According to r2SCAN meta-GGA, the Σ15 (5-12)[11-2] symmetric tilt grain boundary in fcc Au has a min. Au-Au interatomic distance, d_min of 2.70 Å.